First-principles data

Within ωB97X-D3(BJ), the reactant complex of the gas-phase addition Nb((CH3)3CN)(N(CH3)2)3 + BH3 → NbH(BH2NC(CH3)3)(N(CH3)2)3 (in the singlet electronic state) is found to have a Mayer bond index of the additional N–B bond joining the two reactants of 0.87 and a net Hirshfeld charge on the first reactant moiety of 0.26 e.